{"compound": "YScGa intermetallic", "space_group": "P4/nmm, tetragonal", "system": "(100) surface plane, film thickness 12.7 Å", "method": "HSEsol", "density of states within about 0.2 eV of the Fermi energy [states/eV per atom]": 0.862}
{"compound": "MnGe₂ (manganese germanide)", "space_group": "I4/mcm, tetragonal", "method": "HSE", "density of states within about 0.2 eV of the Fermi energy [states/eV per atom]": 0.361, "near-EF spin polarization [%]": -17.74, "maximum site-projected spin moment [μ_B]": 3.188}
{"compound": "Pd2InAl", "space_group": "P4/mmm", "system": "(110) surface, 17.3 Å film", "method": "HSE", "density of states within about 0.2 eV of the Fermi energy [states/eV per atom]": 0.270}
{"compound": "Ti₂TaNbO₈ (titanium tantalum niobium oxide)", "space_group": "Immm, orthorhombic", "system": "(010) surface plane, film thickness 9.9 Å", "method": "GGA-PBEsol", "density of states within about 0.2 eV of the Fermi energy [states/eV per atom]": 0.385, "near-EF spin polarization [%]": 30.42, "maximum site-projected spin moment [μ_B]": 0.598}
{"compound": "RuNi₄Al₅ intermetallic", "space_group": "P4/mmm, tetragonal", "method": "GGA-PBEsol", "density of states within about 0.2 eV of the Fermi energy [states/eV per atom]": 0.464}
{"compound": "BaMgCu₂ intermetallic", "space_group": "R3̄m, rhombohedral", "system": "(112̄0) surface plane, film thickness 9.0 Å", "method": "GGA-PBEsol", "density of states within about 0.2 eV of the Fermi energy [states/eV per atom]": 0.596}
{"compound": "RbWCl₆ (rubidium tungsten chloride)", "space_group": "R3̄m, rhombohedral", "system": "(112̄0) surface plane, film thickness 4.7 Å", "method": "HSE", "density of states within about 0.2 eV of the Fermi energy [states/eV per atom]": 0.698}
{"compound": "ZrCuAl intermetallic", "space_group": "P6̄2m, hexagonal", "system": "(101̄0) surface plane, film thickness 5.7 Å", "method": "r²SCAN+D3(BJ)-ATM", "density of states within about 0.2 eV of the Fermi energy [states/eV per atom]": 1.040}
{"compound": "Hf₂GeN (112̄0)", "space_group": "P6₃/mmc, hexagonal", "system": "film thickness 8.0 Å", "method": "HSE", "density of states within about 0.2 eV of the Fermi energy [states/eV per atom]": 0.329}
{"compound": "Pt₃Ni intermetallic", "space_group": "R3̄m, rhombohedral", "system": "(112̄0) surface plane, film thickness 6.8 Å", "method": "HSE", "remark": "doubtful", "density of states within about 0.2 eV of the Fermi energy [states/eV per atom]": 0.403}
{"compound": "CaYRh₄Sn₂ intermetallic", "space_group": "P6̄m2, hexagonal", "system": "(112̄0) surface plane, film thickness 8.9 Å", "method": "GGA-PBEsol", "density of states within about 0.2 eV of the Fermi energy [states/eV per atom]": 0.730}
{"compound": "BaNiCu2", "space_group": "R3m", "system": "(11-20) surface, 8.3 Å film", "method": "r²SCAN", "density of states within about 0.2 eV of the Fermi energy [states/eV per atom]": 0.516}
{"compound": "BaRh₂In intermetallic", "space_group": "R3̄m, rhombohedral", "method": "GGA-PBEsol", "density of states within about 0.2 eV of the Fermi energy [states/eV per atom]": 0.762, "average vF [10⁵ m/s]": 3.547}
{"compound": "Hf3N", "space_group": "P6322", "system": "(11-20) surface, 8.3 Å film", "method": "r²SCAN", "density of states within about 0.2 eV of the Fermi energy [states/eV per atom]": 0.944}
{"compound": "Ta3Mo4", "space_group": "I4/mmm", "system": "(001) surface, 11.2 Å film", "method": "GGA-PBEsol", "density of states within about 0.2 eV of the Fermi energy [states/eV per atom]": 1.553}
{"compound": "SrMg₃La₂ intermetallic", "space_group": "P4/mmm, tetragonal", "system": "(110) surface plane, film thickness 5.6 Å", "method": "r²SCAN", "remark": "doubtful", "density of states within about 0.2 eV of the Fermi energy [states/eV per atom]": 0.695}
{"compound": "Ca₄Mg₃ intermetallic", "space_group": "R3̄, rhombohedral", "system": "(101̄0) surface plane, film thickness 8.6 Å", "method": "HSEsol", "density of states within about 0.2 eV of the Fermi energy [states/eV per atom]": 0.711}
{"compound": "CaZn₂AlSi (calcium zinc aluminum silicide)", "system": "thin film exposing the (100) face, ~12 Å slab cut parallel to the {100} planes of the tetragonal parent structure", "method": "GGA-PBEsol", "density of states within about 0.2 eV of the Fermi energy [states/eV per atom]": 0.362}
{"compound": "FeCo₂ intermetallic", "space_group": "C2/m, monoclinic", "method": "HSE", "density of states within about 0.2 eV of the Fermi energy [states/eV per atom]": 0.325, "near-EF spin polarization [%]": -28.98, "maximum site-projected spin moment [μ_B]": 3.140}
{"compound": "Y₂RuCo intermetallic", "system": "thin film exposing the (110) face, around 7 angstroms thick, outermost cobalt swapped out for platinum", "method": "r²SCAN", "density of states within about 0.2 eV of the Fermi energy [states/eV per atom]": 0.592, "maximum site-projected spin moment [μ_B]": 1.579}
{"compound": "WPt5Cu4", "space_group": "P4/mmm", "method": "HISS", "density of states within about 0.2 eV of the Fermi energy [states/eV per atom]": 0.381}
{"compound": "Pt₈PdCu₂ intermetallic", "space_group": "C2/m, monoclinic", "system": "(001) surface plane, film thickness 11.8 Å", "method": "r²SCAN", "density of states within about 0.2 eV of the Fermi energy [states/eV per atom]": 1.182}
{"compound": "Nb₂Co₇ intermetallic", "space_group": "C2/m, monoclinic", "system": "(001) surface plane, film thickness 17.5 Å", "method": "r²SCAN", "remark": "doubtful", "density of states within about 0.2 eV of the Fermi energy [states/eV per atom]": 0.986, "near-EF spin polarization [%]": -42.72, "maximum site-projected spin moment [μ_B]": 1.804}
{"compound": "Ti₅Pd intermetallic", "space_group": "Cmmm, orthorhombic", "system": "(100) surface plane, film thickness 8.7 Å", "method": "r²SCAN", "density of states within about 0.2 eV of the Fermi energy [states/eV per atom]": 1.400}